Calculated properties

Calculations on O on N's site with added H near the interface of Al2O3 on GaN(0001) (6.2 Å into the GaN from interface 2, the N face, (000-1), of GaN against Al2O3) with DFT-r2SCAN (remark: one site in one model; a metastable level in HSE06; the passivant doesn't stay bonded at the defect; the same calculation in HSE06 missed its lab check) yield a thermodynamic charge-state transition energy (+1/0) from the valence band top of GaN of 0.61 eV.
Calculations on a Ga vacancy near the interface of SiO2 on GaN(1-100) (4.3 Å into the GaN from interface 2, at a site bonded to 4 N) with DFT-HSE06 (remark: one site in one model; a metastable level; the defect moves or rebonds away from this site; this method missed its lab check) yield a thermodynamic charge-state transition energy (+1/0) from the valence band top of GaN of 0.90 eV, a distance below the GaN CBM of the Fermi level at which charge states +1 and 0 have equal formation energy of 2.31 eV, a +1/0 trap level above the valence band edge of amorphous SiO2 of 2.17 eV and a trap depth below the conduction band of amorphous SiO2, +1/0 transition of 5.30 eV.
With DFT-r2SCAN, we obtain for an O vacancy near the interface of Al2SiO5 on GaN(0001) (3.3 Å into the amorphous Al2SiO5 from interface 1, the Ga face, (0001), of GaN against Al2SiO5, at a site bonded to 2 Al + 1 Si) (remark: one site in one model; a metastable level in HSE06; the same calculation in HSE06 missed its lab check) a thermodynamic charge-state transition energy (+1/0) from the valence band top of GaN of 1.27 eV.
With DFT-HSE06, we obtain for Si on N's site near the interface of Si3N4 on the polar faces of GaN (3.9 Å into the GaN from interface 1, the Ga face, (0001), of GaN against Si3N4) (remark: one site in one model; a metastable level; includes a wider rearrangement of the stack; this method missed its lab check) a thermodynamic charge-state transition energy (+2/+1) from the valence band top of GaN of 2.55 eV and a thermodynamic charge-state transition energy (+1/0) from the valence band top of GaN of 2.55 eV.